MACE-MPA-0 (machine-learned potential) predicts that Mg3LaAl8 (P3m1) has an elastic stiffness constant C<sub>44</sub> of 23.22 GPa, an isotropic Poisson ratio (VRH) of 0.338, a polycrystalline longitudinal sound velocity of 5.622 km/s, a shear sound speed (polycrystalline) of 2.784 km/s and a Debye temperature derived from elastic moduli of 344.2 K.
MACE-MPA-0 (machine-learned potential) predicts that BaCu<sub>2</sub> (P6/mmm) has an elastic stiffness constant C<sub>44</sub> of 21.00 GPa, an isotropic Poisson ratio (VRH) of 0.279, a polycrystalline longitudinal sound velocity of 3.244 km/s, a shear sound speed (polycrystalline) of 1.796 km/s and a Debye temperature derived from elastic moduli of 202.8 K.
PET-OMat-S (machine-learned potential) predicts that NiNbAl<sub>2</sub> (P4/mmm) has an elastic stiffness constant C<sub>44</sub> of 106.4 GPa, an isotropic Poisson ratio (VRH) of 0.260, a polycrystalline longitudinal sound velocity of 6.617 km/s, a shear sound speed (polycrystalline) of 3.771 km/s and a Debye temperature derived from elastic moduli of 510.1 K.
MACE-MPA-0 (machine-learned potential) gives Cd<sub>2</sub>ScBiO<sub>6</sub> (R3) an elastic stiffness constant C<sub>44</sub> of 57.16 GPa, an isotropic Poisson ratio (VRH) of 0.325, a polycrystalline longitudinal sound velocity of 5.493 km/s, a shear sound speed (polycrystalline) of 2.800 km/s and a Debye temperature derived from elastic moduli of 392.4 K.
PET-OMat-S (machine-learned potential) gives NiSnO<sub>3</sub> (R3c) (remark: not the ground state) an elastic stiffness constant C<sub>44</sub> of 88.50 GPa, an isotropic Poisson ratio (VRH) of 0.286, a polycrystalline longitudinal sound velocity of 6.510 km/s, a shear sound speed (polycrystalline) of 3.561 km/s and a Debye temperature derived from elastic moduli of 525.1 K.
PET-MAD-S 1.6+D3(BJ) (machine-learned potential) gives Be2PAt (I-42d) an elastic stiffness constant C<sub>44</sub> of 46.86 GPa, an isotropic Poisson ratio (VRH) of 0.241, a polycrystalline longitudinal sound velocity of 4.377 km/s, a shear sound speed (polycrystalline) of 2.558 km/s and a Debye temperature derived from elastic moduli of 310.0 K.
SevenNet-l3i5+D3(BJ) (machine-learned potential) gives Na<sub>6</sub>OS<sub>2</sub> (P-3m1) an elastic stiffness constant C<sub>44</sub> of 26.97 GPa, an isotropic Poisson ratio (VRH) of 0.234, a polycrystalline longitudinal sound velocity of 5.474 km/s, a shear sound speed (polycrystalline) of 3.226 km/s and a Debye temperature derived from elastic moduli of 407.0 K.
MACE-MPA-0 (machine-learned potential) predicts that Hg<sub>5</sub>MgS<sub>4</sub>Te<sub>2</sub> (P3m1) has an elastic stiffness constant C<sub>44</sub> of 11.94 GPa, an isotropic Poisson ratio (VRH) of 0.352, a polycrystalline longitudinal sound velocity of 2.992 km/s, a shear sound speed (polycrystalline) of 1.431 km/s and a Debye temperature derived from elastic moduli of 155.0 K.
MACE-MPA-0 (machine-learned potential) gives GePdNi<sub>2</sub>Si<sub>2</sub> (P4mm) an elastic stiffness constant C<sub>44</sub> of 17.67 GPa, an isotropic Poisson ratio (VRH) of 0.397, a polycrystalline longitudinal sound velocity of 4.838 km/s, a shear sound speed (polycrystalline) of 1.998 km/s and a Debye temperature derived from elastic moduli of 282.4 K.
PBEsol+D3(BJ)-ATM predicts that Sr<sub>3</sub>PBr<sub>3</sub> (Pm-3m) has an elastic stiffness constant C<sub>44</sub> of 13.98 GPa, an isotropic Poisson ratio (VRH) of 0.249, a polycrystalline longitudinal sound velocity of 4.115 km/s, a shear sound speed (polycrystalline) of 2.380 km/s and a Debye temperature derived from elastic moduli of 248.7 K.
vdW-DF2 predicts that Ba<sub>2</sub>AuP (Fm-3m) has an elastic stiffness constant C<sub>44</sub> of 11.54 GPa, an isotropic Poisson ratio (VRH) of 0.288, a polycrystalline longitudinal sound velocity of 3.080 km/s, a shear sound speed (polycrystalline) of 1.681 km/s and a Debye temperature derived from elastic moduli of 173.0 K.
CAM-B3LYP gives MgCdZn2S4 (I-42m) an elastic stiffness constant C<sub>44</sub> of 39.73 GPa, a highest phonon frequency at q = 0 for the cell used in the calculation of 367.8 cm-1, an isotropic Poisson ratio (VRH) of 0.315, a polycrystalline longitudinal sound velocity of 5.363 km/s, a shear sound speed (polycrystalline) of 2.788 km/s and a Debye temperature derived from elastic moduli of 331.6 K.
SevenNet-0 (machine-learned potential) predicts that Mn<sub>2</sub>FeAl<sub>3</sub> (P4/mmm) has an elastic stiffness constant C<sub>44</sub> of 104.7 GPa, an isotropic Poisson ratio (VRH) of 0.314, a polycrystalline longitudinal sound velocity of 6.499 km/s, a shear sound speed (polycrystalline) of 3.385 km/s and a Debye temperature derived from elastic moduli of 488.6 K.
SevenNet-0 (machine-learned potential) gives Ba<sub>2</sub>Ca<sub>2</sub>O<sub>2</sub>SeTe (P3m1) an elastic stiffness constant C<sub>44</sub> of 16.72 GPa, an isotropic Poisson ratio (VRH) of 0.347, a polycrystalline longitudinal sound velocity of 3.848 km/s, a shear sound speed (polycrystalline) of 1.864 km/s and a Debye temperature derived from elastic moduli of 201.1 K.
SevenNet-l3i5 (machine-learned potential) predicts that Sc2Mn3Ir (R-3m) has an elastic stiffness constant C<sub>44</sub> of 26.64 GPa, an isotropic Poisson ratio (VRH) of 0.376, a polycrystalline longitudinal sound velocity of 4.594 km/s, a shear sound speed (polycrystalline) of 2.047 km/s and a Debye temperature derived from elastic moduli of 279.0 K.
PET-MAD-S 1.6 (machine-learned potential) predicts that ScBS<sub>3</sub> (R-3c) has an elastic stiffness constant C<sub>44</sub> of 35.79 GPa, an isotropic Poisson ratio (VRH) of 0.296, a polycrystalline longitudinal sound velocity of 6.939 km/s, a shear sound speed (polycrystalline) of 3.735 km/s and a Debye temperature derived from elastic moduli of 462.9 K.